Zr2MnRh [Fm-3m]
functional: DFT-r2SCAN
average net Bader charge per Zr atom: 1.31 e
average net Bader charge per Mn atom: -0.66 e
average net Bader charge per Rh atom: -1.95 e

Tl2PbBr4 [Pbam]
functional: r2SCAN+rVV10
average net Bader charge per Tl atom: 0.69 e
average net Bader charge per Pb atom: 1.20 e
average net Bader charge per Br atom: -0.65 e

K2HgCl2F2 [Pbam]
functional: DFT-r2SCAN
average net Bader charge per K atom: 0.88 e
average net Bader charge per Hg atom: 1.06 e
average net Bader charge per Cl atom: -0.60 e
average net Bader charge per F atom: -0.81 e

Nd2MgCu2 [P4/mbm]
functional: DFT-r2SCAN
average net Bader charge per Nd atom: 1.20 e
average net Bader charge per Mg atom: 0.74 e
average net Bader charge per Cu atom: -1.57 e

SmIrIn [P-62m]
functional: DFT-r2SCAN
average net Bader charge per Sm atom: 1.54 e
average net Bader charge per Ir atom: -1.72 e
average net Bader charge per In atom: 0.19 e

Ag2Ga3 [P-3m1]
functional: DFT-r2SCAN
average net Bader charge per Ag atom: -0.35 e
average net Bader charge per Ga atom: 0.23 e

ScRh4CuGa2 [P4/mmm]
functional: DFT-r2SCAN
average net Bader charge per Sc atom: 1.58 e
average net Bader charge per Rh atom: -0.68 e
average net Bader charge per Cu atom: 0.20 e
average net Bader charge per Ga atom: 0.48 e

C10H8CdN6Se2 [P21/c]
functional: r2SCAN+rVV10
average net Bader charge per Cd atom: 1.23 e
average net Bader charge per C atom: 0.60 e
average net Bader charge per N atom: -1.35 e
average net Bader charge per H atom: 0.10 e
average net Bader charge per Se atom: 0.00 e